Crystal, Space group, Method, Calculated band gap [eV]
Rh2CuSi, P4/mmm, r2SCAN meta-GGA, 0.00